Calculated properties

With DFT-PBEsol, we obtain for the band of the C-C stretch of CH3 bonded to C (mixed with the rock of CH3 bonded to C; skeletal bend at C bonded to three C and O; the higher in wavenumber of 2 such; 2 modes per cell) at the reacting site after the step O-HfCl3* + tBuOH → O-HfCl2(OtBu)* + HCl (earlier: HfCl4 binds at O-H and loses Cl as HCl) on (101) surface of α-cristobalite SiO$_2$ with 4.9 Q³ silanols/nm² (simulation cell of 1.6 nm²) (remark: such values missed their lab check in r2SCAN+rVV10; the product may have lower forms) a harmonic vibrational frequency (intensity-weighted average) of 1229 1/cm.